Simulation summary

According to PET-OMat-S+D3(BJ) (machine-learned potential), an ordered MgSn0.5Si0.5N2(100) slab (space group I-4, #82) (film thickness 4.7 Å) has a γ_surf of 1.82 J/m².
At the PW91 level, an ordered MgS0.5Se0.5(11-20) slab (space group P3m1, #156) (film thickness 8.3 Å) (remark: doubtful: it includes the strain energy of another functional's geometry) shows a γ_surf of 0.45 J/m².
At the r²SCAN level, an ordered Mg0.25Hg0.25Zn0.5O(11-20) slab (space group P3m1, #156) (film thickness 6.7 Å) (remark: doubtful: it includes the strain energy of another functional's geometry) shows a γ_surf of 0.84 J/m².
According to MACE-MPA-0 (machine-learned potential), a LiH(110) slab (space group Fm-3m, #225) (film thickness 9.8 Å) has a γ_surf of 0.92 J/m².
According to LDA, a Mo2TiS4(010) slab (space group C2/m, #12) (film thickness 6.3 Å) (remark: doubtful: it includes the strain energy of another functional's geometry) has a γ_surf of 1.30 J/m².
At the LDA level, the (11-20) surface of InGaAlAs3 (space group P3m1) (6.2 Å film) (remark: doubtful: it includes the strain energy of another functional's geometry) shows a γ_surf of 0.78 J/m².
At the r2SCAN+rVV10 level, a TiSi(010) slab (space group Cmmm, #65) (film thickness 10.3 Å) (remark: doubtful: it includes the strain energy of another functional's geometry) shows a γ_surf of 1.45 J/m².
According to MACE-MPA-0 (machine-learned potential), a Mo2W(001) slab (space group Fmmm, #69) (film thickness 6.7 Å) has a γ_surf of 2.93 J/m².